Calculated properties

HfTiAuCu(110) surface [P4mm], 6.9 Å film
functional: DFT (r2SCAN)
electronic DOS in a window of about ±0.2 eV centered on the Fermi energy: 0.708 states/eV per atom